Calculations on ZnCuBa₂Ge₂ in P6̄m2, hexagonal with PET-OMAD-S (machine-learned potential) yield a stiffness matrix element C44 of 23.14 GPa, a Poisson's ratio from the Hill-averaged bulk and shear moduli of 0.281, a polycrystalline longitudinal elastic wave velocity v_l of 3.594 km/s, a transverse wave speed c_T in a polycrystalline solid of 1.983 km/s and a Debye temperature Θ_D from the average sound velocity of 222.2 K.
Calculations on Pd₄Nb in I4/m, tetragonal with PET-OMat-S (machine-learned potential) yield a stiffness matrix element C44 of 95.00 GPa, a Poisson's ratio from the Hill-averaged bulk and shear moduli of 0.346, a polycrystalline longitudinal elastic wave velocity v_l of 4.956 km/s, a transverse wave speed c_T in a polycrystalline solid of 2.406 km/s and a Debye temperature Θ_D from the average sound velocity of 321.9 K.